Task: estimate the HSE06 result for v_N–Sc_Al in wurtzite AlN (charge +2, spin 1/2, about Cs symmetry, nucleus: N with 4 Al at 1.84 to 1.92 Å, 3.65 Å from the atom with the most spin, mean of 2 alike).
Answer: isotropic part of the nitrogen-14 hyperfine tensor 7.01 MHz, ¹⁴N anisotropic hyperfine constant b (A∥ = a + 2b) 2.08 MHz, e²Qq/h (¹⁴N) 0.48 MHz, asymmetry of the EFG tensor 0.27, ∫(ρ↑ − ρ↓) dV over the atom's Voronoi cell 0.039 electrons and PAW-sphere s spin population of the atom 0.003 electrons

Task: estimate the HSE06 result for Be_B–B_N in h-BN (at the measured lattice, charge 0, spin 1/2, about Cs symmetry, nucleus: N with 3 B at 1.45 to 1.47 Å, 2.51 Å from the atom with the most spin, mean of 2 alike).
Answer: isotropic part of the nitrogen-14 hyperfine tensor 0.05 MHz, ¹⁴N anisotropic hyperfine constant b (A∥ = a + 2b) 1.01 MHz, ∫(ρ↑ − ρ↓) dV over the atom's Voronoi cell 0.016 electrons and PAW-sphere p spin population of the atom 0.009 electrons